compound, symmetry, method, reflectance at 450 nm [%], reflectance at 550 nm [%], reflectance at 633 nm [%], reflectance at 650 nm [%]
hexagonal ZnSc₆Sb₂, #189, r2SCAN, 35, 41, 46, 47